Simulation summary

SrTaSe₂ (space group P6̄m2, No. 187) / PET-OMAD-S (machine-learned potential) / lowest zone-center optical phonon frequency (negative if imaginary) -49.34 cm^-1
HgSnSTe (space group R3m, No. 160) / PET-OMAD-S (machine-learned potential) / lowest zone-center optical phonon frequency (negative if imaginary) 10.86 cm^-1
half-Heusler yttrium palladium bismuthide (space group F4̄3m, No. 216) / DFT (PBE) / lowest zone-center optical phonon frequency (negative if imaginary) 120.9 cm^-1
wurtzite aluminium antimonide (space group P6₃mc, No. 186), under +3% shear between [11̄00] and [0001] / DFT (PBEsol) / lowest zone-center optical phonon frequency (negative if imaginary) 43.85 cm^-1
pyrite ferrous disulfide / DFT (PBEsol) / lowest zone-center optical phonon frequency (negative if imaginary) 222.2 cm^-1
KNaGeF₆ (space group F4̄3m, No. 216) / PET-MAD-S 1.6 (machine-learned potential) / lowest zone-center optical phonon frequency (negative if imaginary) 46.00 cm^-1
FeScLa₂O₆ (space group P4/mmm, No. 123) / SevenNet-l3i5 (machine-learned potential) / lowest zone-center optical phonon frequency (negative if imaginary) -120.0 cm^-1
Ba3ZrHf2O9 (space group P-3m1) / DFT (PBEsol) / lowest zone-center optical phonon frequency (negative if imaginary) 84.52 cm^-1
ZnMgO₂ (space group P3m1, No. 156), -1% strain applied along the [0001] axis / DFT (PBE) / lowest zone-center optical phonon frequency (negative if imaginary) 131.1 cm^-1 / average high-frequency dielectric constant 3.767
scandium orthoaluminate (space group R32, No. 155) / MACE-MPA-0 (machine-learned potential) / lowest zone-center optical phonon frequency (negative if imaginary) 199.4 cm^-1
AlSc₃N₄ (space group P4̄3m, No. 215) / DFT (PBEsol) / lowest zone-center optical phonon frequency (negative if imaginary) 221.4 cm^-1 / average high-frequency dielectric constant 6.392 / polarization-averaged long-wavelength refractive index 2.528 / extraordinary minus ordinary refractive index 0.000
Si₂GeSn (space group Pmm2, No. 25) / GFN1-xTB (tight binding) / lowest zone-center optical phonon frequency (negative if imaginary) 57.09 cm^-1
Co₆Fe (space group Cmcm, No. 63) / MEAM (force field) / lowest zone-center optical phonon frequency (negative if imaginary) 40.70 cm^-1
SiGe5P8 (space group Pm) / PET-OMAD-S (machine-learned potential) / lowest zone-center optical phonon frequency (negative if imaginary) -152.5 cm^-1
Mg2PI (space group P3m1) / DFT-LDA / lowest zone-center optical phonon frequency (negative if imaginary) 51.25 cm^-1
Ga₂BAs₃ (space group P3m1, No. 156) / r2SCAN meta-GGA / lowest zone-center optical phonon frequency (negative if imaginary) 60.15 cm^-1